First-principles data

Task: estimate the HISS result for an O-vacancy center near the interface of a nitrided SiO2 gate dielectric on polar-oriented 4H-SiC (interface 2: nitrided SiO2/4H-SiC(000-1), C face, depth into amorphous SiO2: 5.4 Å, site coordination: 2 Si) (remark: one site in one model; shallow levels aren't counted; a lower state of another sort isn't counted).
Answer: stable charge state at the VBM of 4H-SiC 2 e and stable defect charge in the n-type limit (E_F = E_CBM) of 4H-SiC 0.00 e